Simulation summary

compound & space group & system & method & remark & zero-phonon line for hole capture in charge state -1 [eV] & d$_{FC}$ (hole capture, initial charge state -1) [eV] & average phonon energy ⟨ħω⟩ for hole trapping at a defect of charge -1 [meV] & lower bound to the Huang-Rhys S factor for hole capture at a centre in charge state -1 & classical nonradiative hole-trapping barrier (defect charge -1 before capture) [eV] & emission FWHM at 300 K for hole capture in charge state -1 [eV] \\
\hline
HfZrO4 & Cmmm & Ce on Zr's site & r2SCAN with HSE06 band edges & not checked against measurements & 3.58 & 1.02 & 77 & 13.3 & 1.60 & 0.69 \\